DFT results

DFT (PBEsol) predicts that an ordered alloy with Sn substituting for 1 of 16 Si atoms in Si in Fd-3m (charge-neutral Si₁₅Sn cell with F-43m symmetry) has an average cell edge a reduced to the host unit cell of 5.504 Å.